Computed values

Compound  Space group  Case  Method  Remark  Minimum first-shell distance around H [angstrom]  Longest H–X distance (X = first-shell neighbor) [angstrom]
H2CdO2  P-3m1  -2.4% biaxial strain in the (0001) plane, other dimensions held  PBE+D3(BJ)  doubtful  0.983  0.983